Calculated properties

triclinic CoNa3B3O7 (space group P-1) by r2SCAN meta-GGA => total magnetic moment per atom 0.21 μ_B/atom
FeCoMnNi (space group Pmmm), +1% uniaxial strain along [100] by revTPSS => total magnetic moment per atom 1.18 μ_B/atom [experimental value: unstrained FeCoMnNi (fcc, Fm-3m): saturation moment per atom = 0.19 μB (as-cast, not at 0 K)]
GeMo2SnTe6 (space group R3), -1% biaxial strain in the (0001) plane by rev-vdW-DF2 => total magnetic moment per atom 0.41 μ_B/atom
orthorhombic CoFePd2 (space group Pmm2) by DFT (PBE) => total magnetic moment per atom 1.35 μ_B/atom
hexagonal ReTiTe4 (space group P-6m2) by DFT (PBE) => total magnetic moment per atom 0.04 μ_B/atom
trigonal PtVHfSe6 (space group P3m1), under biaxial strain of +1% in the (11-20) plane by PBE+D3(BJ) => total magnetic moment per atom 0.13 μ_B/atom
FeMg2O6, two-dimensional structure by HSE06 hybrid DFT => total magnetic moment per atom 0.00 μ_B/atom
rhombohedral Mn3CrCu4O8 (space group R-3m) by r2SCAN meta-GGA => total magnetic moment per atom 0.94 μ_B/atom
ThMnSe3 (space group Cmcm) by DFT-LDA (remark: not the ground state) => total magnetic moment per atom 0.93 μ_B/atom
TiVO3 (space group R-3), +2% biaxial strain in the (11-20) plane, other dimensions held by DFT (PBE) => total magnetic moment per atom 0.00 μ_B/atom
rhombohedral Ni2PdCo2 (space group R-3m), under biaxial strain of +1% in the (0001) plane by DFT (PBE) => total magnetic moment per atom 1.04 μ_B/atom
cubic Co3Hf3Sb4 (space group I-43d) by DFT (PBE) => total magnetic moment per atom 0.02 μ_B/atom
Ti3Mn3InSb (space group Amm2), +2.4% biaxial strain in the (001) plane, other dimensions held by DFT (PBEsol) (remark: doubtful) => total magnetic moment per atom 0.60 μ_B/atom
trigonal VGaCGe (space group P3m1), pressurized to 4.5 GPa by DFT-LDA (remark: doubtful) => total magnetic moment per atom 0.03 μ_B/atom
TbIrSi2 (space group Immm), -3% uniaxial strain along [100], other dimensions held by DFT (PBE) (remark: doubtful: the cells may be in different spin or electronic states, so their differences needn't come from the stated change) => total magnetic moment per atom 1.49 μ_B/atom
tetragonal Tl2V3Sc3C2 (space group P-4m2) by DFT (PBE) => total magnetic moment per atom 0.30 μ_B/atom